## a-GaZnO (Ga:Zn = 5:1), Ga atom (bonded to 5 O at 1.88 to 1.95 Å), pristine, quenched model 2
HSE06 on r²SCAN geometries results
remark: such values missed their lab check; a learned potential made the glass
⁷¹Ga quadrupole coupling constant (C_Q): 18.2 MHz

## melt-quenched amorphous InGaZnO4 (quench rate 270 K/ps), Ga atom (neighbours O at 1.88, 1.88, 1.97 and 2.02 Å; H at 1.79 Å; nearest metal Zn at 2.94 Å; 1.53 Å from the defect) at an O vacancy holding one H (charge +1; as H on metal; the missing O was bonded to 2 In and 1 Ga; nearest metals Ga at 1.5 Å, In at 2.2 Å, In at 2.7 Å, Ga at 3.5 Å and Ga at 3.6 Å)
LAK on r²SCAN geometries results
remark: such values missed their lab check; a learned potential made the glass
⁷¹Ga quadrupole coupling constant (C_Q): 14.7 MHz
asymmetry parameter of the nuclear quadrupole interaction: 0.85

## a-GaZnO (Ga:Zn = 1:5), Ga atom (bonded to 4 O; 3.27 Å from the defect) at interstitial H (charge -1; as H on metal; nearest metals Zn at 1.6 Å, Zn at 1.8 Å, Zn at 2.6 Å, Ga at 2.9 Å and Zn at 3.2 Å)
LAK on r²SCAN geometries results
remark: such values missed their lab check; a learned potential made the glass; usually not the lowest form at this charge
⁷¹Ga quadrupole coupling constant (C_Q): -20.5 MHz

## non-crystalline In–Ga–Zn oxide with [In]:[Ga]:[Zn] = 1:1:4, Ga atom (bonded to 4 O; 3.81 Å from the defect) (the higher in coupling of 2 such) at interstitial H (charge -1; as H on metal; nearest metals Zn at 1.6 Å, Zn at 1.7 Å, Zn at 2.9 Å, Ga at 3.2 Å and In at 3.5 Å)
LAK on r²SCAN geometries results
remark: such values missed their lab check; a learned potential made the glass; usually not the lowest form at this charge; includes a lasting rearrangement of the glass
⁷¹Ga quadrupole coupling constant (C_Q): 12.6 MHz

## a-InGaO (In:Ga = 1:2), Ga atom (bonded to 4 O; 3.92 Å from the defect) at interstitial H (charge -1; as a hydroxyl; nearest metals Ga at 2.5 Å, In at 2.6 Å, Ga at 2.6 Å, In at 2.8 Å and Ga at 2.9 Å)
HSE06 on r²SCAN geometries results
remark: such values missed their lab check; a learned potential made the glass; metals trap two of the electrons, and in HSE06 such forms are almost never as stable as charge +1; includes a lasting rearrangement of the glass
⁷¹Ga quadrupole coupling constant (C_Q): 8.2 MHz

## non-crystalline In–Ga–Zn oxide with [In]:[Ga]:[Zn] = 1:3:2, Ga atom (bonded to 4 O; 3.81 Å from the defect) at interstitial H (charge +1; as a hydroxyl; nearest metals Ga at 2.4 Å, In at 2.7 Å, In at 2.7 Å, Ga at 3.0 Å and Zn at 3.3 Å)
r²SCAN results
remark: such values missed their lab check; a learned potential made the glass
⁷¹Ga quadrupole coupling constant (C_Q): 11.6 MHz
asymmetry parameter of the nuclear quadrupole interaction: 0.23

## a-InGaO (In:Ga = 1:1), Ga atom (neighbours O at 1.79, 1.85 and 1.87 Å; H at 1.65 Å; nearest metal Ga at 2.83 Å; 1.65 Å from the defect) at an O vacancy holding two H (charge +2; as one H on metal and a hydroxyl; the missing O was bonded to 1 In and 2 Ga; nearest metals In at 2.0 Å, Ga at 2.2 Å, Ga at 2.2 Å, Ga at 3.2 Å and In at 3.3 Å)
r²SCAN results
remark: such values missed their lab check; a learned potential made the glass; the structure isn't a minimum in HSE06; the sign means little, as η is near 1
⁷¹Ga quadrupole coupling constant (C_Q): -24.2 MHz
asymmetry parameter of the nuclear quadrupole interaction: 0.99

## non-crystalline In–Ga–Zn oxide with [In]:[Ga]:[Zn] = 3:1:2, Ga atom (bonded to 4 O; 2.49 Å from the defect) at an O vacancy holding two H (charge +2; as one H on metal and a hydroxyl; the missing O was bonded to 2 In, 1 Ga and 1 Zn; nearest metals In at 2.0 Å, In at 2.2 Å, Ga at 2.2 Å, Zn at 2.9 Å and Ga at 3.4 Å)
r²SCAN results
remark: such values missed their lab check; a learned potential made the glass
⁷¹Ga quadrupole coupling constant (C_Q): -12.0 MHz
asymmetry parameter of the nuclear quadrupole interaction: 0.83

## amorphous Ga-Zn oxide (Ga:Zn = 2:1), Ga atom (bonded to 5 O; to 4 O without the defect; 3.07 Å from the defect) at an O vacancy holding one H (charge +1; as H on metal; the missing O was bonded to 2 Ga and 1 Zn; nearest metals Ga at 1.8 Å, Zn at 2.0 Å, Ga at 2.5 Å, Zn at 3.1 Å and Ga at 3.3 Å)
r²SCAN results
remark: such values missed their lab check; a learned potential made the glass
⁷¹Ga quadrupole coupling constant (C_Q): 13.7 MHz
asymmetry parameter of the nuclear quadrupole interaction: 0.69

## non-crystalline In–Ga–Zn oxide with [In]:[Ga]:[Zn] = 2:2:1, Ga atom (bonded to 4 O; 3.04 Å from the defect) at interstitial H (charge -1; as H on metal; nearest metals Ga at 1.7 Å, Zn at 1.7 Å, In at 3.0 Å, Ga at 3.0 Å and In at 3.2 Å)
LAK on r²SCAN geometries results
remark: such values missed their lab check; a learned potential made the glass; usually not the lowest form at this charge; includes a lasting rearrangement of the glass
⁷¹Ga quadrupole coupling constant (C_Q): -18.3 MHz

## non-crystalline In–Ga–Zn oxide with [In]:[Ga]:[Zn] = 3:1:1, Ga atom (with a share of the trapped electrons; neighbours O at 1.87, 1.90 and 1.91 Å; nearest metal In at 2.73 Å; 1.7 Å from the defect) at an O vacancy (charge 0; the missing O was bonded to 2 In, 1 Ga and 1 Zn; nearest metals In at 1.4 Å, Ga at 1.7 Å, Zn at 2.5 Å, In at 2.5 Å and In at 3.7 Å)
HSE06 on r²SCAN geometries results
remark: such values missed their lab check; a learned potential made the glass
⁷¹Ga quadrupole coupling constant (C_Q): 12.0 MHz
asymmetry parameter of the nuclear quadrupole interaction: 0.63

## non-crystalline In–Ga–Zn oxide with [In]:[Ga]:[Zn] = 1:2:1, Ga atom (bonded to 4 O; 3.52 Å from the defect) at an O vacancy (charge +2; the missing O was bonded to 2 In and 1 Ga; nearest metals Ga at 2.0 Å, In at 2.0 Å, In at 2.9 Å, In at 3.4 Å and Ga at 3.5 Å)
r²SCAN results
remark: such values missed their lab check; a learned potential made the glass; includes a lasting rearrangement of the glass
⁷¹Ga quadrupole coupling constant (C_Q): 15.7 MHz
asymmetry parameter of the nuclear quadrupole interaction: 0.33

## a-InGaO (In:Ga = 1:5), Ga atom (with a share of the trapped electrons; neighbours O at 1.88, 1.94, 1.95 and 1.99 Å; nearest metal Ga at 2.81 Å; 2.07 Å from the defect) at an O vacancy holding one H (charge -1; as H on metal; the missing O was bonded to 1 In and 3 Ga; nearest metals Ga at 1.5 Å, Ga at 2.1 Å, Ga at 2.1 Å, In at 2.3 Å and In at 3.5 Å)
HSE06 on r²SCAN geometries results
remark: such values missed their lab check; a learned potential made the glass; metals trap two of the electrons, and in HSE06 such forms are almost never as stable as charge +1
⁷¹Ga quadrupole coupling constant (C_Q): -6.4 MHz
asymmetry parameter of the nuclear quadrupole interaction: 0.84

## non-crystalline In–Ga–Zn oxide with [In]:[Ga]:[Zn] = 10:1:1, Ga atom (bonded to 4 O; 3.60 Å from the defect) at an O vacancy holding two H (charge 0; as two H on metals; the missing O was bonded to 2 In, 1 Ga and 1 Zn; nearest metals Ga at 2.2 Å, Zn at 2.2 Å, In at 2.2 Å, In at 2.3 Å and In at 3.6 Å)
r²SCAN results
remark: such values missed their lab check; a learned potential made the glass
⁷¹Ga quadrupole coupling constant (C_Q): -15.0 MHz
asymmetry parameter of the nuclear quadrupole interaction: 0.81

## a-InGaO (In:Ga = 3:1), Ga atom (bonded to 4 O; 3.79 Å from the defect) at an O vacancy holding one H (charge +1; as H on metal; the missing O was bonded to 3 In and 1 Ga; nearest metals In at 2.1 Å, In at 2.4 Å, In at 2.5 Å, Ga at 3.2 Å and Ga at 3.4 Å)
HSE06 on r²SCAN geometries results
remark: such values missed their lab check; a learned potential made the glass; includes a lasting rearrangement of the glass
⁷¹Ga quadrupole coupling constant (C_Q): -10.0 MHz

## non-crystalline In–Ga–Zn oxide with [In]:[Ga]:[Zn] = 2:1:1, Ga atom (bonded to 4 O at 1.83 to 1.89 Å) (the highest in coupling of 3 such), pristine, quenched model 6
r²SCAN with semicore states results
remark: such values missed their lab check; a learned potential made the glass
⁷¹Ga quadrupole coupling constant (C_Q): 20.4 MHz

## non-crystalline In–Ga–Zn oxide with [In]:[Ga]:[Zn] = 2:1:2, Ga atom (neighbours O at 1.81, 1.83 and 1.86 Å; H at 1.66 Å; nearest metal Zn at 3.02 Å; 1.63 Å from the defect) at an O vacancy holding one H (charge +1; as H on metal; the missing O was bonded to 1 In, 1 Ga and 1 Zn; nearest metals Ga at 1.6 Å, Zn at 2.0 Å, In at 2.4 Å, Zn at 3.5 Å and Zn at 3.7 Å)
HSE06 on r²SCAN geometries results
remark: such values missed their lab check; a learned potential made the glass; the sign means little, as η is near 1
⁷¹Ga quadrupole coupling constant (C_Q): -14.1 MHz
asymmetry parameter of the nuclear quadrupole interaction: 0.93

## a-InGaO (In:Ga = 2:1), Ga atom (bonded to 4 O; 2.63 Å from the defect) at interstitial H (charge -1; as H on metal; nearest metals Ga at 1.5 Å, Ga at 2.6 Å, Ga at 2.9 Å, In at 2.9 Å and In at 3.3 Å)
HSE06 on r²SCAN geometries results
remark: such values missed their lab check; a learned potential made the glass; usually not the lowest form at this charge; includes a lasting rearrangement of the glass
⁷¹Ga quadrupole coupling constant (C_Q): 13.8 MHz

## a-GaZnO (Ga:Zn = 1:2), Ga atom (bonded to 4 O at 1.83 to 1.85 Å), pristine, quenched model 1
HSE06 on r²SCAN geometries results
remark: such values missed their lab check; a learned potential made the glass
⁷¹Ga quadrupole coupling constant (C_Q): -8.5 MHz

## non-crystalline In–Ga–Zn oxide with [In]:[Ga]:[Zn] = 1:4:1, Ga atom (bonded to 4 O; 3.66 Å from the defect) at interstitial H (charge -1; as H on metal; nearest metals Ga at 1.6 Å, Ga at 2.5 Å, In at 2.7 Å, Ga at 2.9 Å and Ga at 3.4 Å)
HSE06 on r²SCAN geometries results
remark: such values missed their lab check; a learned potential made the glass; usually not the lowest form at this charge
⁷¹Ga quadrupole coupling constant (C_Q): -8.1 MHz

## a-Ga2O3, Ga atom (bonded to 5 O; 3.02 Å from the defect) at interstitial H (charge +1; as a hydroxyl; nearest metals Ga at 2.3 Å, Ga at 2.4 Å, Ga at 2.4 Å, Ga at 2.8 Å and Ga at 3.0 Å)
HSE06 on r²SCAN geometries results
remark: such values missed their lab check; a learned potential made the glass; the sign means little, as η is near 1
⁷¹Ga quadrupole coupling constant (C_Q): 15.8 MHz

## amorphous Ga-Zn oxide (Ga:Zn = 1:1), Ga atom (bonded to 4 O; 2.68 Å from the defect) at an O vacancy holding one H (charge +1; as H on metal; the missing O was bonded to 3 Ga; nearest metals Ga at 1.7 Å, Ga at 2.0 Å, Ga at 2.7 Å, Zn at 3.2 Å and Zn at 3.2 Å)
HSE06 on r²SCAN geometries results
remark: such values missed their lab check; a learned potential made the glass
⁷¹Ga quadrupole coupling constant (C_Q): 21.3 MHz

## amorphous In-Ga-Zn oxide (In:Ga:Zn = 4:2:3), Ga atom (bonded to 4 O; to 5 O without the defect; 2.50 Å from the defect) at an O vacancy (charge +2; the missing O was bonded to 2 In, 1 Ga and 1 Zn; nearest metals Zn at 2.0 Å, In at 2.3 Å, In at 2.4 Å, Ga at 2.5 Å and Ga at 2.7 Å)
LAK on r²SCAN geometries results
remark: such values missed their lab check; a learned potential made the glass
⁷¹Ga quadrupole coupling constant (C_Q): 35.6 MHz